Calculated properties

Crystal; Space group; Method; Result
AgAuTe; P21/c; r2SCAN+rVV10; "density 10.31 g/cm³; cohesive energy 3.19 eV/atom; states at Fermi level 0.062 per eV per atom"
Na2Li3Mn3O8; P2/m; r2SCAN+U; "density 3.71 g/cm³; energy above competing phases 96 meV/atom"